Computed values

At the SevenNet-l3i5 (machine-learned potential) level, Cd2SnGeO6 (No. 146) shows a formation energy of -1.36 eV/atom.